{"compound": "FeNi3B4", "space_group": "Pm", "system": "neutral Fe vacancy, 32-atom cell", "method": "DFT (PBEsol)", "mean outward displacement of first-shell atoms from the defect site [angstrom]": 0.005, "displacement d_max of the most displaced host atom [angstrom]": 0.112}
{"compound": "Sc5GaN6", "space_group": "Pm, #6", "system": "neutral missing N atom (site 5 of 6), 24-atom simulation cell", "method": "r2SCAN meta-GGA", "mean outward displacement of first-shell atoms from the defect site [angstrom]": 0.068, "displacement d_max of the most displaced host atom [angstrom]": 0.296}
{"compound": "ordered MoS0.5Se1.5", "space_group": "Imm2, #44", "system": "neutral missing Mo atom (next to 2 S and 4 Se), 24-atom simulation cell", "method": "r2SCAN+D3(BJ)", "mean outward displacement of first-shell atoms from the defect site [angstrom]": -0.048, "displacement d_max of the most displaced host atom [angstrom]": 0.165}
{"compound": "Co2AlO4", "space_group": "Imma", "system": "neutral Co-on-Al antisite, 28-atom cell", "method": "DFT (PBE)", "mean outward displacement of first-shell atoms from the defect site [angstrom]": 0.017, "displacement d_max of the most displaced host atom [angstrom]": 0.027}
{"compound": "TaN", "space_group": "P-62m, #189", "system": "neutral missing N atom, 36-atom simulation cell", "method": "DFT (PBEsol)", "mean outward displacement of first-shell atoms from the defect site [angstrom]": -0.023, "displacement d_max of the most displaced host atom [angstrom]": 0.106}
{"compound": "AlGaO3", "space_group": "R32, #155", "system": "neutral missing Ga atom, 40-atom simulation cell", "method": "r2SCAN meta-GGA", "mean outward displacement of first-shell atoms from the defect site [angstrom]": 0.146, "displacement d_max of the most displaced host atom [angstrom]": 0.369}
{"compound": "AlGaS3", "space_group": "P-1, #2", "system": "neutral missing Ga atom, 30-atom simulation cell", "method": "DFT (PBE)", "mean outward displacement of first-shell atoms from the defect site [angstrom]": -0.047, "displacement d_max of the most displaced host atom [angstrom]": 0.724}
{"compound": "InPt5P", "space_group": "P4/mmm, #123", "system": "neutral missing Pt atom (12-fold site), 28-atom simulation cell", "method": "DFT (PBEsol)", "mean outward displacement of first-shell atoms from the defect site [angstrom]": -0.037, "displacement d_max of the most displaced host atom [angstrom]": 0.118}
{"compound": "TiWN", "space_group": "P3m1", "system": "neutral Ti vacancy, 27-atom cell", "method": "DFT (PBEsol)", "mean outward displacement of first-shell atoms from the defect site [angstrom]": 0.015, "displacement d_max of the most displaced host atom [angstrom]": 0.049}
{"compound": "Ga6As5Sb", "space_group": "P1, #1", "system": "neutral missing Ga atom (site 6 of 6), 24-atom simulation cell", "method": "DFT (PBEsol)", "mean outward displacement of first-shell atoms from the defect site [angstrom]": -0.285, "displacement d_max of the most displaced host atom [angstrom]": 0.501}
{"compound": "ordered Si0.5Ge2.5N4", "space_group": "Pm, #6", "system": "neutral missing N atom (site 3 of 8), 28-atom simulation cell", "method": "DFT (PBEsol)", "mean outward displacement of first-shell atoms from the defect site [angstrom]": -0.125, "displacement d_max of the most displaced host atom [angstrom]": 0.173}
{"compound": "calcite CaCO3", "system": "neutral missing Ca atom, 40-atom simulation cell", "method": "r2SCAN meta-GGA", "mean outward displacement of first-shell atoms from the defect site [angstrom]": 0.138, "displacement d_max of the most displaced host atom [angstrom]": 0.163}
{"compound": "ordered Cd0.25Zn0.75O", "space_group": "P3m1, #156", "system": "neutral missing O atom (site 1 of 4), 32-atom simulation cell", "method": "DFT (PBEsol)", "mean outward displacement of first-shell atoms from the defect site [angstrom]": -0.141, "displacement d_max of the most displaced host atom [angstrom]": 0.429}
{"compound": "dhcp Ag", "system": "neutral Ag vacancy (site 1 of 2), 36-atom simulation cell", "method": "DFT (PBEsol)", "mean outward displacement of first-shell atoms from the defect site [angstrom]": -0.026, "displacement d_max of the most displaced host atom [angstrom]": 0.034}
{"compound": "GaTi2C MAX phase", "system": "neutral missing C atom, 32-atom simulation cell", "method": "DFT (PBEsol)", "mean outward displacement of first-shell atoms from the defect site [angstrom]": 0.056, "displacement d_max of the most displaced host atom [angstrom]": 0.057}
{"compound": "famatinite-type Ga0.75Al0.25As", "system": "neutral As antisite on the Al site, 40-atom simulation cell", "method": "DFT (PBEsol)", "mean outward displacement of first-shell atoms from the defect site [angstrom]": 0.130, "displacement d_max of the most displaced host atom [angstrom]": 0.131}
{"compound": "GeHf3O8", "space_group": "C2", "system": "neutral O vacancy (site 2 of 4), 24-atom cell", "method": "DFT (PBE)", "mean outward displacement of first-shell atoms from the defect site [angstrom]": -0.173, "displacement d_max of the most displaced host atom [angstrom]": 0.196}
{"compound": "rock salt LiCl", "space_group": "Fm-3m, #225", "system": "neutral missing Cl atom, 32-atom simulation cell", "method": "DFT (PBEsol)", "mean outward displacement of first-shell atoms from the defect site [angstrom]": -0.028, "displacement d_max of the most displaced host atom [angstrom]": 0.028}
{"compound": "ordered Ta0.5Nb0.5Al3", "space_group": "Cmmm, #65", "system": "neutral missing Al atom (site 1 of 3), in-plane biaxial strain of -0.75%, (010)-oriented ({001} in the tetragonal setting), supercell size 32 atoms", "method": "DFT (PBEsol)", "mean outward displacement of first-shell atoms from the defect site [angstrom]": -0.030, "displacement d_max of the most displaced host atom [angstrom]": 0.060}
{"compound": "InAl3Sb2As2", "space_group": "Pmm2, #25", "system": "neutral missing In atom, 32-atom simulation cell", "method": "DFT (PBEsol)", "mean outward displacement of first-shell atoms from the defect site [angstrom]": -0.373, "displacement d_max of the most displaced host atom [angstrom]": 0.583}
{"compound": "VLi2O2", "space_group": "C2/m, #12", "system": "neutral missing Li atom, 30-atom simulation cell", "method": "DFT (PBEsol)", "remark": "doubtful: the cells may differ in a second way, such as a distortion that only some of them made, so their differences needn't come from the stated change", "mean outward displacement of first-shell atoms from the defect site [angstrom]": -0.050, "displacement d_max of the most displaced host atom [angstrom]": 0.328}
{"compound": "AlTaTiC", "space_group": "P-3m1, #164", "system": "neutral missing Ta atom, 32-atom simulation cell", "method": "DFT (PBEsol)", "mean outward displacement of first-shell atoms from the defect site [angstrom]": -0.005, "displacement d_max of the most displaced host atom [angstrom]": 0.062}
{"compound": "Ba2ZrSnO6", "space_group": "I4/m", "system": "neutral O vacancy (site 2 of 2), 30-atom cell", "method": "DFT (PBEsol)", "mean outward displacement of first-shell atoms from the defect site [angstrom]": -0.040, "displacement d_max of the most displaced host atom [angstrom]": 0.267}
{"compound": "Na4CaCS", "space_group": "P-6m2", "system": "neutral C vacancy, 28-atom cell", "method": "DFT (PBEsol)", "mean outward displacement of first-shell atoms from the defect site [angstrom]": 0.163, "displacement d_max of the most displaced host atom [angstrom]": 0.163}